Ge2Mg2S3Te (#8) by hybrid DFT (HSE06) => average distance between S and its 5 nearest neighbours 2.657 Å